First-principles data

gallium phosphide, Sn dopant on a P site (SnP), charge 0, spin 1/2, about C1 symmetry, nucleus: P with 4 Ga at 2.35 to 2.37 Å, 3.84 Å from the atom with the most spin by HSE (remark: the isotropic part lacks core polarization) → ³¹P A-tensor principal component of least magnitude 17.8 MHz, middle principal phosphorus-31 HFC value by magnitude 18.8 MHz, ³¹P A-tensor principal component of greatest magnitude 66.6 MHz